1. (0001) face of beta-Si3N4 carrying 6.0 silicon-hydrogen bonds and 6.0 NH groups per square nanometre, reaction Ru(tmm)(CO)3 → Ru(tmm)(CO)2* + CO (Ru(tmm)(CO)3 = tricarbonyl(trimethylenemethane)ruthenium), supercell area of 1.50 nm²: r2SCAN+rVV10 (remark: this method missed its lab check on barriers; from a constrained structure, not a true saddle) energy barrier with respect to the adsorbed state 1.61 eV, transition-state energy relative to the separated reactants 1.08 eV
2. amorphous MoO3 with 4.1 OH per nm² (a model of molybdenum's native oxide), reaction O-H* + Mo(C6H6)2 → O-Mo(C6H6)(C6H6·H)*, 1.46 nm² cell: optB88-vdW//r2SCAN+rVV10 (remark: r2SCAN+rVV10 missed its lab check on barriers; a higher saddle may lie on the way; a lower path may exist; a structure isn't fully relaxed; an unconfirmed saddle; one patch of a glass that a learned potential made) energy barrier with respect to the adsorbed state 1.33 eV, transition-state energy relative to the separated reactants -1.17 eV
3. clean Ru(0001) surface, reaction Co(CO)3(NO) → Co(CO)3* + NO*, supercell area of 1.01 nm²: RPBE//r2SCAN+rVV10 (remark: r2SCAN+rVV10 missed its lab check on barriers; the saddle may be that of another motion) energy barrier with respect to the adsorbed state 0.32 eV, transition-state energy relative to the separated reactants -1.08 eV
4. amorphous HfO2 with 6.7 OH per nm², reaction O-H* + acetone → O-(acetone·H)*, 1.19 nm² cell: r2SCAN+rVV10 (remark: this method missed its lab check on barriers; a lower path may exist; one patch of a glass that a learned potential made) energy barrier with respect to the adsorbed state 0.92 eV, transition-state energy relative to the separated reactants -0.14 eV
5. silicon (100)-(2×1) surface in which every dimer carries one NH2 group and one hydrogen atom (NH2 always on the same side of the row), reaction Ru(tmm)(CO)3 → Ru(tmm)(CO)2* + CO (Ru(tmm)(CO)3 = tricarbonyl(trimethylenemethane)ruthenium), supercell area of 1.18 nm²: rev-vdW-DF2//r2SCAN+rVV10 (remark: r2SCAN+rVV10 missed its lab check on barriers) energy barrier with respect to the adsorbed state 1.68 eV, transition-state energy relative to the separated reactants 1.21 eV
6. a-WO3 surface (4.1 OH nm⁻²) representing the native oxide of tungsten, reaction O-H* + Ru(chd)(CO)3 → O-Ru(CO)3(chd·H)* (Ru(chd)(CO)3 = tricarbonyl(1,3-cyclohexadiene)ruthenium), supercell area of 1.46 nm²: HSE06-D3(BJ)//r2SCAN+rVV10 (remark: r2SCAN+rVV10 missed its lab check on barriers; a higher saddle may lie on the way; one patch of a glass that a learned potential made) energy barrier with respect to the adsorbed state 0.74 eV, transition-state energy relative to the separated reactants -0.21 eV
7. a-Al2O3 slab with 7.2 surface OH per nm², reaction butanal → butanal* (bound by its C and its O, with one of the surface's OH pulled off it and onto the C in the product's settled form), supercell area of 1.11 nm²: ωB97M-V//r2SCAN+rVV10 (remark: r2SCAN+rVV10 missed its lab check on barriers; includes a surface proton's move; one patch of a glass that a learned potential made; the slab has a lower form) energy barrier with respect to the adsorbed state 1.60 eV
8. native cobalt oxide, modelled as wurtzite CoO(0001) with 5.7 bridging OH/nm², reaction SiMe2(NMe2)2 → SiMe2(NMe2)* + NMe2* (SiMe2(NMe2)2 = bis(dimethylamino)dimethylsilane), supercell area of 1.40 nm²: optB88-vdW//r2SCAN+rVV10 (remark: r2SCAN+rVV10 missed its lab check on barriers; includes a rearrangement of the surface; this method nearly closes the oxide's gap) energy barrier with respect to the adsorbed state 0.71 eV